First-principles data

DD-PBE0 on HSE06 geometries predicts that a nearest-neighbor Vac_{O}–Mg_{Ti} pair in rutile TiO₂ [P4₂/mnm] (charge -1, spin 1/2, about C1 symmetry, nucleus: Ti with 6 O at 1.88 to 2.02 Å, 2.93 Å from the atom with the most spin) (remark: hardly checked against measurements for such a metal; much of the isotropic part may be the PAW potential's error; the orbital term is left out, and may be large) has an isotropic part of the ⁴⁷Ti hyperfine tensor of 1.41 MHz. r2SCAN on HSE06 geometries predicts that Tc_{Ti} in tetragonal SrTiO₃ (charge +1, spin 1, about C1 symmetry, nucleus: Ti with 6 O at 1.89 to 2.01 Å, 3.91 Å from the atom with the most spin) (remark: hardly checked against measurements for such a metal; some of the distortion may be the host's own; in a test radical the isotropic part was over 25% off the all-electron value) has an isotropic part of the ⁴⁷Ti hyperfine tensor of 0.89 MHz and a dipolar hyperfine constant T for ⁴⁷Ti (A∥ = a_iso + 2T) of -0.12 MHz. r2SCAN on HSE06 geometries gives Ti_{Hf} in polar orthorhombic HfO₂ [Pca2₁] (charge -2, spin 1, about C1 symmetry, nucleus: Ti with 7 O at 2.15 to 2.40 Å, part of the defect and with the most spin) (remark: transition-metal guests' couplings missed their lab check; much of the isotropic part may be the PAW potential's error; the electron may be partly the host's own; the orbital term is left out, and may be large; in a test radical the isotropic part was over 25% off the all-electron value) an isotropic part of the ⁴⁷Ti hyperfine tensor of 20.2 MHz.